Simulation summary

Within HSE06+rVV10 on r²SCAN+rVV10 geometries, Li adatom on freestanding 1H-MoS2 (monolayer, ε = 2% biaxial tension) with one S vacancy on each side, nearest to each other (where it lands, in a periodic sheet of 79 atoms) is found to have a highest occupied eigenvalue aligned to the electrostatic vacuum potential on the atom's side of -5.60 eV and a LUMO energy relative to the vacuum level on the atom's side of -4.39 eV. Pd adatom on freestanding h-BN monolayer with a one-ring, six-atom pore, 6 rim atoms each bonded to one H (where it lands, in a periodic sheet of 72 atoms) was studied in r²SCAN+rVV10, where its highest occupied eigenvalue aligned to the electrostatic vacuum potential on the atom's side equals -4.68 eV and its LUMO energy relative to the vacuum level on the atom's side equals -1.90 eV. Within HSE06+rVV10 on r²SCAN+rVV10 geometries, single Cu atom on freestanding pristine monolayer 1T-HfS2 (where it lands, in a periodic sheet of 48 atoms) (remark: the spin state depends on the k-mesh) is found to have a highest occupied eigenvalue aligned to the electrostatic vacuum potential on the atom's side of -5.09 eV and a LUMO energy relative to the vacuum level on the atom's side of -4.78 eV. Within r²SCAN+rVV10, Al adatom on a free-standing 1H-WSe2 monolayer with a V_Se2 column vacancy (top and bottom Se of the same column missing) (where it lands, in a periodic sheet of 79 atoms) is found to have a highest occupied eigenvalue aligned to the electrostatic vacuum potential on the atom's side of -4.96 eV and a LUMO energy relative to the vacuum level on the atom's side of -4.29 eV.